| formula | space group | theory | remark | E_form [eV atom⁻¹] |
|---|---|---|---|---|
| La2Ni4ZnGa3 | P-4m2 | PBEsol | - | -0.50 |
| PdAuGa2 | P4/mmm | mBEEF | - | -0.38 |
| Ta5WNb6 | Immm | SevenNet-l3i5 (machine-learned potential) | - | -0.01 |
| FeNiSe4 | P21/c | WC | doubtful: it includes the strain energy of another functional's geometry | -0.36 |
| HfVIr6 | Fm-3m | PBEsol | - | -0.63 |
| KTlC2O6 | R-3 | RPA@r2SCAN | - | -1.42 |
| Ni5InP | P4/mmm | OFR2 | - | -0.34 |
| Ag3POSe3 | Cm | PBEsol | - | -0.32 |